Calculated properties

Calculations on a missing O atom (v_{O}) in thortveitite (Sc2Si2O7) (site 2c at 0 0 0.5) with r2SCAN with HSE06 band edges (remark: further charges may be stable) yield a trap level E_t − E_v (+2/0) of 3.80 eV and a trap depth E_c − E_t (+2/0) of 2.59 eV. With HSE, we obtain for a random alloy of Ti0.5Zr0.5S3 (P21/m) an energy gap E_g from the VBM to the CB valley at k ≈ (0.22, 0, −0.02) of 1.78 eV, an energy gap to the conduction band edge at the zone-boundary point k = (0.5, 0, −0.5) of 1.90 eV and an energy gap to the conduction band edge at the zone-boundary point k = (0.5, 0, 0) of 1.91 eV. Calculations on the AlGaAg2S4(101) surface (I-4) (S termination above Ga, from the bulk band edges) with r²SCAN yield an IP of 6.31 eV. Calculations on a substitutional Nb impurity at the W site (Nb_{W}) in MoW2Se6 (P-6m2) (in the growth that favours it most) with r2SCAN+rVV10 with HSE06 band edges yield a formation energy E_f of the defect with charge 0 for a Fermi level at the top of the valence band of 0.47 eV and a formation energy E_f of the defect with charge -1 for a Fermi level at the top of the valence band of 0.59 eV. With r2SCAN+U, we obtain for the (010) surface of Dy2Co(SO4)2(TeO3)2 (P-1) (ending in O over O and OTe, from the bulk band edges) (remark: 4f levels left out) an E_vac − E_CBM of 3.33 eV. With r2SCAN with HSE06 band edges, we obtain for a substitutional N impurity at the O site (N_{O}) in ZnCdMg2O4 (I-42m) a photoluminescence linewidth at 300 K for recombination of a valence-band hole with the defect in charge state -1 of 0.47 eV. Experimentally, Ti (β, Im-3m) has an activation energy of diffusion of 1.34 eV (for Co, below about 1200 C, radioactive tracer). With r²SCAN, we obtain for migration of the Co_{Ti}–v_{Ti} pair in Ti (P63/mmc) (hcp) (remark: The search reached its limit of time before it had tried every likely hop, so a lower path is likelier than usual) an energy barrier for three-dimensional migration of 0.90 eV, a highest transition state energy for dopant hopping of 0.90 eV, an activation energy for diffusion of 2.98 eV, a monovacancy formation energy of 2.34 eV and a solute-vacancy binding energy (positive = attractive) of 0.26 eV. With HSE, we obtain for the N-N pair (N_{C}–N_{C}) in C (Fd-3m) a binding energy E_b (energy cost of separating the pair) for (N_{C}-N_{C})[+1] formed from N_{C}[0] + N_{C}[+1] of 1.76 eV and a binding energy E_b (energy cost of separating the pair) for (N_{C}-N_{C})[0] formed from N_{C}[0] + N_{C}[0] of 3.97 eV.